{"compound": "m-hafnium(IV) oxide", "system": "Vac_Hf, net magnetization 1 μB (q = +1), 0 μB (q = 0)", "method": "hybrid DFT (HSE06)", "remark": "the same atoms are lower as another defect; such energies were too low in their lab check", "vertical optical emission energy, conduction band to defect, charge +1 before capture [eV]": 3.44}